Simulation summary

compound  symmetry  theory  result
alpha-NaFeO2-type SrHfN2  -  r2SCAN+rVV10  volume per atom 14.2 Å³/atom
KRh2Ge2  #139  PBEsol  density 6.73 g/cc; density of states at the Fermi level 0.37 per eV per atom
Rb5K7Se6  #38  r2SCAN+rVV10  net spin moment 0.00 μ_B/atom
MgCd2TeO6  P21/c  r2SCAN+rVV10  conduction-band density of states effective mass 0.27 m_0; m*e along the lightest axis 0.27 m_0; m*e along the heaviest axis 0.28 m_0; energy of the next band above the CBM at the same k-point, relative to the CBM 2.55 eV; density of states effective mass of holes mdh 2.72 m_0; smallest principal effective mass of holes 1.87 m_0